Calculated properties

HSE06 gives interstitial N in a stack of amorphous HfO2 between TiN(001) electrodes (2.2 Å from the electrode's outer plane at interface 1, 8.6×10¹³ per cm²) (remark: one site in one model; the defect moves or rebonds away from this site; includes a wider rearrangement of the stack; not checked against measurements) a formation energy at the electrode's Fermi level (against N2 molecules) of -1.21 eV.